1. CaCuO2 (Cmcm, No. 63): r2SCAN meta-GGA vibrational entropy at 50 K 4.0 J/(mol K)
2. Mn2Ti3O8 (C2/m, No. 12): r²SCAN+U vibrational entropy at 50 K 12 J/(mol K)
3. V2MoSiO6 (P1, No. 1): r²SCAN+U vibrational entropy at 50 K 4 J/(mol K)
4. CsPt(SO4)2 (P-1): r2SCAN meta-GGA vibrational entropy at 50 K 42 J/(mol K), vibrational entropy at 100 K 98 J/(mol K), vibrational entropy at 200 K 188 J/(mol K), vibrational entropy at 298 K 260 J/(mol K), vibrational entropy at 600 K 422 J/(mol K), vibrational entropy at 1000 K 562 J/(mol K)
5. SbB3O6 (C2): r2SCAN meta-GGA vibrational entropy at 50 K 10 J/(mol K)
6. BaFe2(PO4)2 (P1, No. 1): r²SCAN+U vibrational entropy at 50 K 18 J/(mol K), vibrational entropy at 1000 K 577 J/(mol K)
7. R-diniobium pentoxide (Nb2O5): r2SCAN meta-GGA vibrational entropy at 50 K 6.3 J/(mol K)
8. RuO(SO4) (C2/c, No. 15): r2SCAN meta-GGA vibrational entropy at 50 K 7.0 J/(mol K)